DFT results

Formula & Space group & Case & Functional & Remark & Reduction in lattice thermal conductivity at 300 K [%] & Excess thermal resistivity at 300 K [m K/kW] \\
\hline
4H-SiC & - & substitutional vanadium on the C site, 4H polytype, quasi-cubic (k) C site, charge +3, V relaxed off the site, like an interstitial beside a vacancy, no free-carrier scattering, 1e20 defects/cm³, averaged over directions & HSE06 (partly with r²SCAN force constants) + T-matrix and Boltzmann transport & the same calculation in r2SCAN missed its lab check on dopants that give free carriers; the defect's scattering is probably a little low; from a small supercell, whose images affect the defect strongly & 68 & 4.4 \\
wurtzite AlN & P63mc & B on Al's site, neutral, 1e20 defects/cm³, averaged over directions & r²SCAN + T-matrix and Boltzmann transport & this method missed its lab check & 24 & 0.94 \\
C & Fd-3m & interstitial Li, charge +1, no free-carrier scattering, 1e20 defects/cm³ & r²SCAN + T-matrix and Boltzmann transport & this method missed its lab check on dopants that give free carriers & 45 & 0.34 \\
ZnInGaO4 & R3m & Sb on Zn's site, ordered model, charge +1, no free-carrier scattering, 1e20 defects/cm³, averaged over directions & HSE06 (partly with r²SCAN force constants) + T-matrix and Boltzmann transport & the same calculation in r2SCAN missed its lab check on dopants that give free carriers; the defect's scattering is probably a little low; the real, disordered material conducts heat much less well; probably a little high, from the phonon mesh & 50 & 39 \\